{"formula": "gas-phase electron-impact dissociative ionization MoClBr + e⁻ → Br⁺ + MoCl + 2e⁻", "xc": "PBE0-D3(BJ)//ωB97X-D3(BJ)", "remark": "not checked against measurements", "thermochemical threshold energy at 0 K [eV]": 15.07}
{"formula": "clean molybdenum (110) surface", "case": "reaction AlMe3 → AlMe2* + Me* (AlMe3 = trimethylaluminium), 1.12 nm² cell", "xc": "optB88-vdW//r2SCAN+rVV10", "remark": "r2SCAN+rVV10 missed its lab check on barriers; a lower path may exist", "transition-state energy (relative to the separated reactants) [eV]": -1.73}